DFT results

## β-Si3N4(10-10) with 4.5 NH2 and 4.5 NH per nm², W atom (bonded to 6 F, and to N of the surface) of intact adsorbed WF6, coverage 0.76 per nm²
r2SCAN+rVV10 results
remark: a bond of the surface opens
smallest bond length d(W–F): 1.88 Å
longest W–F bond: 1.98 Å
length of the W-N bond to the substrate: 1.99 Å
z coordinate relative to the highest non-hydrogen atom of the slab without adsorbate: 1.4 Å